Simulation summary

* rhombohedral CsBrF6 [R-3]: r2SCAN average phonon frequency of the Cs atoms 55 cm^-1, average phonon frequency of the Br atoms 284 cm^-1, average phonon frequency of the F atoms 234 cm^-1
* orthorhombic SrAu2SnS4 [I222]: HSE06 with spin–orbit coupling relaxation-time-normalized electrical conductivity of the undoped crystal parallel to the a axis at 900 K 0.00032 ×10¹⁸ per Ω m s, σb/τ (undoped, 900 K) 0.00035 ×10¹⁸ per Ω m s, c-axis electrical conductivity per relaxation time σ/τ of the undoped material at 900 K 0.00038 ×10¹⁸ per Ω m s
* rhombohedral In3Te4 [R-3m]: r2SCAN+rVV10 pressure derivative of the highest mode frequency 1.1 cm-1/GPa, mode Grüneisen parameter γ(ω_max) 0.20, minimum of −∂ln ωi/∂ln V over modes with ωi ≥ 50 cm-1 0.2, bulk modulus 30 GPa
* trigonal MgZn2As2 [P-3m1], holes: HSE06 with spin–orbit coupling Seebeck coefficient (1e+18 cm⁻³ doping, 900 K) -192 μV/K, Seebeck coefficient (1e+19 cm⁻³ doping, 900 K) 304 μV/K, Seebeck coefficient (1e+20 cm⁻³ doping, 900 K) 246 μV/K, Seebeck coefficient (1e+21 cm⁻³ doping, 900 K) 106 μV/K